{"formula": "monoclinic Cu3TiO4", "sg": "#10", "xc": "r²SCAN+U and HSE06", "wavenumber of the highest-lying longitudinal polar phonon [cm⁻¹]": 776}
{"formula": "NH4V3O7", "sg": "P-1", "xc": "r²SCAN+U+rVV10 and HSE06", "wavenumber of the highest-lying longitudinal polar phonon [cm⁻¹]": 3463}
{"formula": "tetragonal Al2SiSe", "sg": "#122", "xc": "DFT (r2SCAN)", "wavenumber of the highest-lying longitudinal polar phonon [cm⁻¹]": 496}
{"formula": "tetragonal Ca2Ge7O16", "sg": "#117", "xc": "DFT (r2SCAN)", "wavenumber of the highest-lying longitudinal polar phonon [cm⁻¹]": 883}
{"formula": "tetragonal lithium zinc thiophosphate (LiZnPS4)", "sg": "#82", "xc": "DFT (r2SCAN)", "wavenumber of the highest-lying longitudinal polar phonon [cm⁻¹]": 585}
{"formula": "Ba2CrO4", "sg": "Pnma", "xc": "r²SCAN+U and HSE06", "remark": "has imaginary modes", "wavenumber of the highest-lying longitudinal polar phonon [cm⁻¹]": 819}
{"formula": "rhombohedral SrMn(SeO4)2", "sg": "#148", "xc": "r²SCAN+U and HSE06", "wavenumber of the highest-lying longitudinal polar phonon [cm⁻¹]": 914}
{"formula": "tetragonal BaScO2F", "sg": "#123", "xc": "DFT (r2SCAN)", "wavenumber of the highest-lying longitudinal polar phonon [cm⁻¹]": 655}